Computed values

compound & symmetry & system & functional & calculated minimum direct band gap [eV] \\
\hline
trigonal W3MoSe5Te3 & #156 & (0001) plane strained biaxially by -1.5% & rev-vdW-DF2 & 0.399 \\